Calculated properties

| compound | system | method | remark | result |
|---|---|---|---|---|
| reaction Ni(CH2CHCH2)(Cp)* → Ni(CH2CHCH)(Cp)* + H* on Al/Ni-terminated NiAl(110) precovered with 5.3 CH3 per nm² | 0.94 nm² cell | harmonic transition-state theory on optB88-vdW//rev-vdW-DF2 | the same calculation in rev-vdW-DF2 missed its lab check on clean surfaces' barriers; may be too fast, as any rise to the separated fragments isn't counted | base-10 logarithm of the forward reaction rate constant in s⁻¹ at 200 °C 0.9; base-10 logarithm of the forward reaction rate constant in s⁻¹ at 300 °C 2.9; base-10 logarithm of the forward reaction rate constant in s⁻¹ at 400 °C 4.4; log10 of the unblocked reaction probability per gas-surface encounter at 300 °C (no blocking by the layer) -6.9 |
| freestanding (111)-oriented monoclinic HfO2 (P21/c) thin film with a thickness of 3 cation layers | with 4 × (O replaced by 2 F) on each face per 49 Å² cell | r2SCAN+rVV10 | not checked against measurements | in-plane surface stress τ in the direction of the 7.26 Å cell vector (positive in tension) -0.03 N/m; in-plane surface stress normal to the 7.26 Å lattice vector (positive = tensile) 1.49 N/m; abs. shear surface stress (along the 7.26 Å cell axis) 0.95 N/m |